Simulation summary

Formula  Symmetry  System  Theory  N(E) within ~0.4 eV of E_F [states/eV per atom]
Hf2Ta3Ge4  P21/c  neutral Ta-on-Ge antisite (next to 1 Ge, 3 Hf and 5 Ta), 36-atom cell  DFT-HSE06  0.287